Computed values

compound, system, theory, remark, E_a (from the adsorbed state) [eV], transition-state energy relative to the separated reactants [eV], reverse barrier height measured from the adsorbed product state [eV], "effective activation energy E_a,eff (largest rise from any state to any subsequent state, desorption included) [eV]"
α-cristobalite SiO2(101) with 4.9 Cl per nm², "etch step (*O)2SiCl2 + HCl(g) + H2O(g) → (*O)SiCl3 + *OH + H2O(g) (HCl breaking the Si-O back bond, with H2O as the proton's relay; once the site has reacted with 1 HCl), 1.63 nm² cell", RPBE//r2SCAN+rVV10, r2SCAN+rVV10 missed its lab check on barriers, 2.15, 2.19, 0.93, 2.19